Simulation summary

YPO (Pnma) by r2SCAN meta-GGA -> electrons per atom (filled shells, Y 4d) 1.5, band centre from the Fermi level (filled shells, Y 4d) -4.42 eV, electrons per atom (filled shells, P 3p) 3.3, band centre from the Fermi level (filled shells, P 3p) -4.23 eV, electrons per atom (filled shells, O 2p) 4.9, band centre from the Fermi level (filled shells, O 2p) -4.75 eV
MoZrGaO₆ (P4₂nm) by r2SCAN+U -> electrons per atom (filled shells, Mo 4d) 3.4, band centre from the valence band top (filled shells, Mo 4d) -4.12 eV, electrons per atom (filled shells, O 2p) 4.9, band centre from the valence band top (filled shells, O 2p) -3.11 eV
GaRu₅Mo₂B₂ (P4/mbm) by r2SCAN meta-GGA -> electrons per atom (filled shells, Ga 4p) 2.2, band centre from the Fermi level (filled shells, Ga 4p) -3.94 eV, electrons per atom (filled shells, B 2p) 2.4, band centre from the Fermi level (filled shells, B 2p) -4.85 eV
LaYAl2 (Imm2) by r2SCAN meta-GGA -> electrons per atom (filled shells, Al 3p) 2.2, band centre from the Fermi level (filled shells, Al 3p) -1.96 eV
Rb2KCrF6 (Fm-3m) by r2SCAN+U -> electrons per atom (filled shells, Rb 4p) 6.0, band centre from the valence band top (filled shells, Rb 4p) -9.42 eV, electrons per atom (filled shells, K 3p) 6.0, band centre from the valence band top (filled shells, K 3p) -11.41 eV, electrons per atom (filled shells, Cr 3d) 3.9, band centre from the valence band top (filled shells, Cr 3d) -1.99 eV
MgGd₂O₂Se₂ (P4₂/nmc) by r2SCAN meta-GGA -> electrons per atom (filled shells, Se 4p) 5.1, band centre from the valence band top (filled shells, Se 4p) -1.77 eV
Hf₂PuCa₃N₆ (C2/m) by r2SCAN meta-GGA -> electrons per atom (filled shells, N 2p) 4.3, band centre from the valence band top (filled shells, N 2p) -2.82 eV
Zn₂Ag₅Sr₂ (P4/mmm) by r2SCAN meta-GGA -> electrons per atom (filled shells, Ag 4d) 9.9, band centre from the Fermi level (filled shells, Ag 4d) -5.05 eV, electrons per atom (filled shells, Zn 3d) 10, band centre from the Fermi level (filled shells, Zn 3d) -7.50 eV
La₆Ge₂SbTe₃ (C2/m) by r2SCAN+rVV10 -> electrons per atom (filled shells, La 5d) 2.0, electrons per atom (filled shells, La 4f) 0.1, band centre from the Fermi level (filled shells, La 4f) -1.80 eV, electrons per atom (filled shells, Ge 4s) 1.4, band centre from the Fermi level (filled shells, Ge 4s) -7.53 eV, electrons per atom (filled shells, Ge 4p) 3.1
AuY₃C (Pnma) by r2SCAN meta-GGA -> electrons per atom (filled shells, Y 4d) 2.0, electrons per atom (filled shells, Au 5d) 9.5, band centre from the Fermi level (filled shells, Au 5d) -4.86 eV, electrons per atom (filled shells, C 2p) 3.4, band centre from the Fermi level (filled shells, C 2p) -1.78 eV
Al₄Au₃La₂Si (P4̄m2) by r2SCAN meta-GGA -> electrons per atom (filled shells, Al 3p) 2.2, band centre from the Fermi level (filled shells, Al 3p) -3.25 eV, electrons per atom (filled shells, Si 3p) 2.9, band centre from the Fermi level (filled shells, Si 3p) -3.55 eV
CuSc6Se5 (C2/m) by r2SCAN meta-GGA -> electrons per atom (filled shells, Cu 3d) 9.6, band centre from the Fermi level (filled shells, Cu 3d) -3.65 eV, electrons per atom (filled shells, Sc 3d) 1.9, band centre from the Fermi level (filled shells, Sc 3d) -2.73 eV, electrons per atom (filled shells, Se 4p) 4.8, band centre from the Fermi level (filled shells, Se 4p) -4.88 eV